Computed values

orthorhombic BeZnBr4 (I222, No. 23) / rVV10 (remark: doubtful) / hole mass (harmonic mean over directions): 0.836 m_e
rhombohedral SnReS4 (R3m, No. 160) / optB88-vdW / density of states within about 0.2 eV of the Fermi level: 0.410 states/eV per atom
orthorhombic NbCoPd (Imm2, No. 44) / hybrid DFT (HSE06) (remark: doubtful) / bulk modulus: 211 GPa
InAl5AsSb5 (P3m1) / rev-vdW-DF2 (remark: doubtful: it includes the strain energy of another functional's geometry) / formation energy: -0.18 eV per atom
rhombohedral MgY2SiO6 (R-3, No. 148) / r²SCAN50+SOC / computed smallest direct gap: 10.49 eV
Mg3Au2Zn (P4/mmm) / DFT (PBEsol) / lowest optical phonon at the zone centre (negative if imaginary): 60.79 cm⁻¹
GaAlSeS (P3m1) / HSE06+D3(BJ) / computed band gap: 2.10 eV
B20 RuGe (P213) / PET-OMat-S (machine-learned potential) (remark: without LO-TO splitting) / highest zone-center phonon: 287 cm⁻¹